First-principles data

Cu₂CsCl₃ (space group Cmcm, No. 63), -0.8% biaxial strain parallel to (001) by r2SCAN → longest center-to-vertex distance in the Cs coordination polyhedron 3.633 Å, strain perpendicular to the (001) plane 0.711 %